Simulation summary

| Crystal | Symmetry | System | Functional | Result |
|---|---|---|---|---|
| Ir3Ni3Cd8 | C2/m, monoclinic | ε_biax = +2.4% in the (010) plane | r2SCAN | N(E) within ~0.4 eV of EF 0.699 states/eV per atom |
| TiNb3O8 | Immm | -3% biaxial strain in the (001) plane, other dimensions held | r2SCAN | N(E) within ~0.4 eV of EF 0.276 states/eV per atom; energy difference ΔE with respect to the unstrained lattice 45.58 meV atom⁻¹; average in-plane stress (σxx + σyy)/2 (tensile > 0) -22.54 GPa |
| La5AgPb3 | P63/mcm, hexagonal | - | r2SCAN | N(E) within ~0.4 eV of EF 0.858 states/eV per atom |
| columbium carbide | P63mc, hexagonal | - | PBEsol | N(E) within ~0.4 eV of EF 0.467 states/eV per atom |